Simulation summary

Task: estimate the r2SCAN+rVV10 result for perovskite SrTiO3 with 4 Sr replaced by Ba in a supercell of 8 formula units (one quasi-random cell, (110) film at -2% biaxial strain, space group Ama2) (remark: not checked against measurements; for one orientation of the dopants).
Answer: Ba effective coordination number 11.9, maximum barium offset with respect to its site in the ideal structure 0.07 Å, mean titanium–ligand distance 1.943 Å, min. Ti bond length 1.864 Å, Ti effective coordination number 5.7 and maximum titanium offset with respect to its site in the ideal structure 0.14 Å